Simulation summary

Formula  System  Functional  Remark  XPS chemical shift of Si 2p3/2 vs. Si bonded to 4 F in SiF$_4$(g) [eV]  Initial-state contribution to the Si 2p3/2 core-level shift relative to Si bonded to 4 F in gas-phase SiF$_4$ [eV]  Core-hole screening part of the Si 2p3/2 CLS relative to Si coordinated to 4 F in an isolated SiF$_4$ molecule [eV]
fluorinated (001)-oriented m-HfO$_2$ slab with 7.6 bridge-bonded F atoms per nm²  Si atom (bonded to 4 F, and to O of the surface) of intact adsorbed SiF4, adsorbed at an areal density of 0.95/nm²  r²SCAN ΔSCF on r²SCAN+rVV10 geometries  not checked against measurements; one of several forms of this termination; the surface is metastable, as it has a lower form; at best metastable, as a reacted form is lower  -2.07  -0.12  -1.95